DFT results

## HfGeO4 (Pmn21)
PBEsol results
formation enthalpy: -2.41 eV per atom

## LaInC (P4/nmm)
r2SCAN results
formation enthalpy: 0.29 eV per atom

## CaGeTe2 (P4/mmm)
MS-PBEl results
formation enthalpy: -0.82 eV per atom

## La2GaSn (Amm2)
MS-PBEl results
remark: doubtful: it includes the strain energy of another functional's geometry
formation enthalpy: -0.78 eV per atom

## ZrHgTe2 (R-3m)
PBEsol results
formation enthalpy: -0.63 eV per atom

## RuRh2Pt (P4/mmm)
MACE-MPA-0 (machine-learned potential) results
formation enthalpy: -0.03 eV per atom

## BaPdZn2 (R-3m)
OFR2 results
remark: doubtful: it includes the strain energy of another functional's geometry
formation enthalpy: -0.43 eV per atom

## Ga4AlP2As3 (R3m)
r2SCAN results
formation enthalpy: -0.52 eV per atom

## HfTaSi (P4/nmm)
TM results
formation enthalpy: -0.74 eV per atom

## RuWN (Imma)
r2SCAN results
formation enthalpy: 0.10 eV per atom

## InGa2Sb3 (Pmm2)
WC results
remark: doubtful: it includes the strain energy of another functional's geometry
formation enthalpy: -0.10 eV per atom

## InGa3PAs3 (Pmm2)
HSE06 results
formation enthalpy: -0.43 eV per atom

## InSbSe3 (Cmc21)
r2SCAN+D3(BJ) results
formation enthalpy: -0.47 eV per atom

## LiSeSbS (Pm)
HSE06 results
formation enthalpy: -0.69 eV per atom

## Ca2PtN2 (I4/mmm)
r2SCAN+rVV10 results
formation enthalpy: -0.89 eV per atom

## Mg4SnSiO8 (F-43m)
HSE06 results
remark: doubtful: it includes the strain energy of another functional's geometry
formation enthalpy: -2.60 eV per atom

## InGaAl2Sb4 (P-4m2)
SCAN results
formation enthalpy: -0.17 eV per atom

## powellite (calcium molybdate)
HSE06 results
formation enthalpy: -2.59 eV per atom
lab value: formation enthalpy -1541.4 kJ/mol (single crystal, 298 K)

## Mg3RhAg2 (P4/mmm)
r2SCAN results
formation enthalpy: -0.32 eV per atom

## K2B2ZrO6 (R-3m)
HSE06 results
formation enthalpy: -2.76 eV per atom

## Ga4GeSb2Te (I-42m)
HSE06 results
remark: doubtful: it includes the strain energy of another functional's geometry
formation enthalpy: -0.25 eV per atom

## potassium hexafluoroiodate (KIF6) (R-3)
PET-MAD-S 1.6 (machine-learned potential) results
formation enthalpy: -2.05 eV per atom

## Ta3Pd2 (I4/mmm)
LDA results
formation enthalpy: -0.31 eV per atom

## Hg3ZnSeS2Te (Cm)
PET-OMAD-S (machine-learned potential) results
formation enthalpy: -0.27 eV per atom